Simulation summary

PtAg3 (Pmmm) was studied in DFT (LDA), where its formation energy per atom equals 0.0 eV atom⁻¹. Within DFT-PBEsol, NbSiC2 (P3m1) is found to have a formation energy per atom of 0.1 eV atom⁻¹. Within r2SCAN+rVV10, TaAlRu2 (P4/mmm) is found to have a formation energy per atom of -0.7 eV atom⁻¹. Within DFT-PBE, Ti2CGe MAX phase (P63/mmc) is found to have a formation energy per atom of -0.8 eV atom⁻¹. Within BLYP, NiRhAl2 (P4/mmm) is found to have a formation energy per atom of -0.8 eV atom⁻¹. Ga2AlBN4 (P-42m) was studied in DFT-PBE (remark: doubtful: it includes the strain energy of another functional's geometry), where its formation energy per atom equals -0.8 eV atom⁻¹. Within PET-OMat-S (machine-learned potential), half-Heusler LiCdN (F-43m) is found to have a formation energy per atom of 0.0 eV atom⁻¹. Within DFT-PBEsol, Ru3Rh (P-6m2) is found to have a formation energy per atom of 0.0 eV atom⁻¹. Hf2TaC3 (P-3m1) was studied in PET-OMAD-S (machine-learned potential), where its formation energy per atom equals -1.0 eV atom⁻¹. Hf2CN (P-6m2) was studied in SevenNet-l3i5 (machine-learned potential), where its formation energy per atom equals -1.3 eV atom⁻¹. WMoC (I41md) was studied in PET-OMat-S (machine-learned potential), where its formation energy per atom equals 0.0 eV atom⁻¹. Within DFT-PBEsol, defect chalcopyrite CdIn2Te4 (I-4) is found to have a formation energy per atom of -0.3 eV atom⁻¹. dolomite-type MgCdC2O6 (R-3) was studied in DFT-PBEsol, where its formation energy per atom equals -1.8 eV atom⁻¹. Within DFT (r2SCAN), Cu2RhPt (I4/mmm) is found to have a formation energy per atom of 0.0 eV atom⁻¹. Within SevenNet-0 (machine-learned potential), WMoCSi (Pmm2) (remark: doubtful: it relaxed to a cell whose proportions differ from the given one's by over 8%) is found to have a formation energy per atom of -0.2 eV atom⁻¹. Within BLYP+D3(BJ), Na2LiSb (P63mc) is found to have a formation energy per atom of -0.6 eV atom⁻¹.